{"formula": "the gas-phase reaction InCl2(OtBu) → InCl(OtBu) + Cl", "xc": "ωB97M-V//PBE0-D3(BJ)", "remark": "not checked against measurements", "bond dissociation enthalpy at 298 K [kJ mol⁻¹]": 368.7, "reaction free energy at 298 K and 1 bar [kJ mol⁻¹]": 328, "reaction free energy at 500 K and 1 bar [kJ mol⁻¹]": 299, "reaction free energy at 700 K and 1 bar [kJ mol⁻¹]": 271}